Simulation summary

Compound & Space group & Case & experimental value & Method & Result \\
\hline
LiAg$_{3}$I$_{4}$ & P-43m, No. 215 & - & - & PBEsol & unit-cell edge length a 6.441 angstrom; calculated density 5.208 g/cm³; average nearest-neighbor distance ⟨d$_{NN}$⟩ 2.773 angstrom; average distance d$_{avg}$ from Li to the 4 nearest atoms 2.756 angstrom \\
MnTe$_{2}$ & Pa-3, No. 205 & - & a = 6.957 Å (cubic), density = 6.15 g/cm³ (from lattice constant) & PBE & unit-cell edge length a 6.684 angstrom; calculated density 6.898 g/cm³; average nearest-neighbor distance ⟨d$_{NN}$⟩ 2.753 angstrom; minimum distance between any two atoms 2.753 angstrom \\
GaAlP$_{2}$ & Cm, No. 8 & - & - & r2SCAN & unit-cell edge length a 14.33 angstrom; b 3.852 angstrom; lattice parameter c 9.204 angstrom \\
thiogallate-type CdAl$_{2}$S$_{4}$ & - & substitutional In impurity at the Cd site ($\mathrm{In_{Cd}}$), on 1 of 5 sublattice sites & - & PBEsol & unit-cell edge length a 5.587 angstrom; lattice parameter c 10.04 angstrom; average bond length at the dopant site (4 nearest neighbors) 2.654 angstrom; change in cell volume per atom 1.510 % \\
IrO$_{2}$ & - & thin film exposing the (100) face, around 9 Å in thickness & - & PBE & unit-cell edge length a 3.182 angstrom; b 4.527 angstrom; average nearest-neighbor distance ⟨d$_{NN}$⟩ 1.963 angstrom; distance between the outermost atomic planes 8.772 angstrom \\
Tl$_{6}$TeO$_{6}$ & R-3, No. 148 & - & - & PBE & unit-cell edge length a 9.723 angstrom; lattice parameter c 11.20 angstrom; calculated density 7.873 g/cm³; average nearest-neighbor distance ⟨d$_{NN}$⟩ 2.177 angstrom; minimum distance between any two atoms 1.976 angstrom \\
Li2CdMn3O8 & R-3m & - & - & PBE & unit-cell edge length a 5.795 angstrom; lattice parameter c 16.57 angstrom \\
LiOH & P4/nmm & - & a = 3.56 Å (PbO type), density = 1.46 g/cm³ & rev-vdW-DF2 & unit-cell edge length a 3.529 angstrom; lattice parameter c 4.270 angstrom; calculated density 1.496 g/cm³; average nearest-neighbor distance ⟨d$_{NN}$⟩ 1.302 angstrom; average interlayer spacing 4.270 angstrom \\
AuAgIn & R3m, No. 160 & - & - & PBEsol & unit-cell edge length a 3.086 angstrom; lattice parameter c 20.37 angstrom; calculated density 12.45 g/cm³; average nearest-neighbor distance ⟨d$_{NN}$⟩ 2.859 angstrom; minimum distance between any two atoms 2.848 angstrom \\
InGaNAs & R3m & - & - & PBE & unit-cell edge length a 3.807 angstrom; lattice parameter c 18.77 angstrom \\
TiCo2Al & P4/mmm & Fe substituting for Al, 25% Fe & - & PBE & unit-cell edge length a 4.113 angstrom; lattice parameter c 2.928 angstrom; average bond length at the dopant site (8 nearest neighbors) 2.510 angstrom; change in cell volume per atom -0.028 % \\
Fe$_{5}$Co$_{4}$Ni & P4/mmm, No. 123 & substitutional Cu impurity at the Fe site ($\mathrm{Cu_{Fe}}$) (next to 8 Co), 10% Cu-doped & - & PBEsol & unit-cell edge length a 2.811 angstrom; lattice parameter c 13.85 angstrom; average bond length at the dopant site (8 nearest neighbors) 2.447 angstrom; change in cell volume per atom -0.303 % \\